Calculated properties

formula; space group; system; method; result
tetragonal Si2CGe; P-4m2, No. 115; B_C, 1 in 8; PBEsol; "unit cell dimension a 3.414 Å; c lattice constant 5.161 Å; doped-site bond distance d_avg, averaged over the 4 nearest neighbours 2.039 Å; relative change in volume per atom 0.984 %"
SrBe3O4; P-62c; K substituting for Sr, 1 in 6; PBE; "unit cell dimension a 4.637 Å; c lattice constant 8.990 Å; doped-site bond distance d_avg, averaged over the 17 nearest neighbours 2.918 Å; relative change in volume per atom 0.381 %"
Ti2GaAl; Pmmm; -; PBE; "unit cell dimension a 2.825 Å; cell length b 4.030 Å; c lattice constant 5.627 Å"
CaPt5; P6/mmm; Zr substituting for Ca, 1 in 6; PBEsol; "unit cell dimension a 5.290 Å; c lattice constant 4.393 Å; doped-site bond distance d_avg, averaged over the 18 nearest neighbours 3.321 Å; relative change in volume per atom -0.404 %"
rhombohedral MgSnAs2; R3m, No. 160; -; PBEsol; "unit cell dimension a 4.290 Å; c lattice constant 20.76 Å"
trigonal Hf4Nb2CN5; P3m1, No. 156; Sn_Nb (next to 3 C and 3 N), 16.7% Sn; PBEsol; "unit cell dimension a 3.188 Å; c lattice constant 15.48 Å; doped-site bond distance d_avg, averaged over the 6 nearest neighbours 2.252 Å; relative change in volume per atom 1.068 %"
monoclinic ordered Hf0.5Ti0.5Si2; C2/m, No. 12; Al_Si (next to 3 Hf, 4 Si and 1 Ti), 6.25% Al; PBE; "unit cell dimension a 14.06 Å; cell length b 3.638 Å; c lattice constant 7.264 Å; doped-site bond distance d_avg, averaged over the 8 nearest neighbours 2.700 Å; relative change in volume per atom 0.478 %"
tetragonal K2TaNbO6; P4/mmm, No. 123; W_Nb, 1 in 4; PBE; "unit cell dimension a 4.017 Å; c lattice constant 8.039 Å; doped-site bond distance d_avg, averaged over the 6 nearest neighbours 1.957 Å; relative change in volume per atom -0.580 %"